Calculated properties

Os$_2$NiV in Cmcm, no. 63
functional: DFT-r2SCAN
total magnetic moment per atom: 0.00 μ_B/atom

Hg$_8$PdMn in I4mm, no. 107
functional: DFT-r2SCAN
total magnetic moment per atom: 0.00 μ_B/atom

ZnB₂S₄ in Pc
functional: DFT-r2SCAN
total magnetic moment per atom: 0.00 μ_B/atom

AsCl$_6$Br in P$\bar{4}$2$_1$m, no. 113
functional: r2SCAN+D4
total magnetic moment per atom: 0.00 μ_B/atom